Calculated properties

compound & space group & system & functional & remark & result \\
\hline
ordered Ge$_{0.1}$Si$_{0.9}$ & Imm2, #44 & - & Tersoff (force field) & - & atomic volume 20.3 Å³ per atom \\
Ge$_{11}$C$_3$ & Cm, #8 & - & DFT (r2SCAN) & - & atomic volume 17.6 Å³ per atom \\
Pb4Bi2S5Te2 & R-3m & - & r2SCAN+rVV10 & - & formation energy from the elements -0.58 eV atom⁻¹ \\
WSe$_2$ & - & two-dimensional (2D) nanosheet & WC & - & calculated E$_{gap}$ 1.68 eV \\
ordered Mg$_{0.25}$Cd$_{0.125}$Zn$_{0.625}$O & Cm, #8 & (001)-plane biaxial strain: +1%, cell clamped out of plane & DFT-LDA & - & calculated minimum direct energy gap 0.976 eV \\
Be$_3$ZnO$_3$Se & Pm, #6 & - & DFT (PBEsol) & - & shortest bond length from Se to its first coordination sphere 2.165 Å; distance from Se to its farthest first-shell neighbor 2.716 Å \\
Ge6S3SeTe2 & C2/m & - & PET-MAD-S 1.6 (machine-learned potential) & - & formation energy from the elements -0.08 eV atom⁻¹ \\
MgVPCl & P4/mmm, #123 & - & DFT (PBEsol) & doubtful & near-Fermi-level density of states (DOS, window half-width ≈ 0.4 eV) 0.708 states/eV per atom \\